Simulation summary

HSE06 gives the (110) facet of CsCl-type ScIr (13.5 Å thick) a work function φ of 4.23 eV. r2SCAN+SOC predicts that the (10-10) facet of LaScPd2Ga2 intermetallic [P-3m1] (11.5 Å thick) has a work function φ of 4.32 eV.